Simulation summary

- LaSn2BiO6 (lanthanum tin bismuth oxide) in R-3: PBE0@PBE calculated direct band gap 3.063 eV
- Cd3 S1 Se5 Zn3 in P3m1: HSE12s calculated direct band gap 1.763 eV